DFT results

Q: What does a mean-field microkinetic model on rev-vdW-DF2 (worse than guessing on published processes) give for thermal atomic layer deposition of RhSi from RhCl3 and then SiH3N(CH3)2 on the silicon-terminated RhSi(011) surface (MnP structure, b < a < c) (doses: 10 Pa for 2 s then 100 Pa for 10 s, with 5 s purges) (remark: this model missed its lab check; growth from the precursor alone may be false; some by-products' volatility is assumed; saturation is unsure, as dense layers rebuild the surface; by-products leave only because the model's crowding weakens their binding; unlimited, CVD-like growth from an endless supply of gas, with solid C favoured; the amount may depend on the film's assumed reach; growth may be false, as a reactant would probably just condense)?
A: The net Rh GPC at 200 °C is 26 atoms/nm² and the net Si GPC at 200 °C is 34 atoms/nm².

Task: estimate the a mean-field microkinetic model on optB88-vdW//rev-vdW-DF2 (worse than guessing on published processes) result for thermal atomic layer deposition of rhodium from [Rh(C2H4)2(acac)] and H2 on the Rh(111) surface (doses: 10 Pa for 2 s then 100 Pa for 10 s, with 5 s purges, acac: acetylacetonate) (remark: this model missed its lab check; the model has no sink for the precursor's carbon, so any that stays limits growth; self-limited growth).
Answer: net Rh GPC at 200 °C 2.4 atoms/nm², net Rh GPC at 300 °C 2.2 atoms/nm² and net Rh GPC at 400 °C 3.0 atoms/nm²